tetragonal intermetallic AuPd4 (I4/mmm, tetragonal) by PET-OMat-S (machine-learned potential) => formation energy -0.03 eV atom⁻¹
orthorhombic Nb2MoO8 (niobium molybdenum oxide) (Cmm2, orthorhombic), pressurized to 5 GPa by DFT (r2SCAN) => CBM effective mass 1.46 m_0
TlRbLi2TeSe (Pm), +3% biaxial strain in the (001) plane, other dimensions held by DFT-PBEsol => harmonic average of the effective mass of holes over crystal directions 0.509 m_0, ΔE vs. the undeformed cell 6.208 meV/atom, average in-plane stress (tensile positive) 1.155 GPa
ramsdellite titanium dioxide (Pnma, orthorhombic), +2.4% [001] uniaxial strain, lateral dimensions fixed by SCAN0 => computed minimum direct band gap 5.305 eV [measured: unstrained TiO2 (anatase, I41/amd): smallest direct gap 3.5 eV]
tetragonal intermetallic Ta7Mo (P4/mmm, tetragonal), (001) in-plane biaxial strain of -1% by optPBE-vdW => average volume per atom 17.8 Å3/atom
trigonal intermetallic HfMn3Li8 (P3m1, trigonal) by PBEsol+DMFT (remark: not the ground state) => largest long-lived d-shell local moment in the paramagnetic state 3.887 μ_B, largest instantaneous d-shell magnetic moment 3.925 μ_B
tetragonal Cd4Sb2Te (I4/mmm, tetragonal) by PET-OMAD-S (machine-learned potential) => average volume per atom 31.8 Å3/atom
BaLaTi2N5 (P4/mmm) by DFT (LDA) => DOS within ~0.2 eV of E_F 0.617 states/eV per atom
tetragonal CaCoSb2 (calcium cobalt antimonide) (P4/nmm, tetragonal) by DFT-PBEsol => cell length a 4.262 Å, lattice constant c 9.840 Å, density 6.364 g/cm3, mean NN distance 2.805 Å, distance from antimony to the closest atom in its first coordination shell 2.501 Å, longest Sb–neighbour distance in the first coordination sphere 3.300 Å
orthorhombic intermetallic Nb5Pb (Cmmm, orthorhombic), (010) in-plane biaxial strain of -1% by DFT (r2SCAN) => longest Pb–neighbour distance in the first coordination sphere 3.463 Å, lattice strain perpendicular to the (010) planes 0.963 %
orthorhombic ordered Mg0.25Hg0.5Zn0.25O (Pmm2, orthorhombic) by PBEsol+D3 => DOS within ~0.2 eV of E_F 0.127 states/eV per atom
rhombohedral intermetallic Mg4Pd3Cd (R-3m, rhombohedral) by optB88-vdW => average volume per atom 17.2 Å3/atom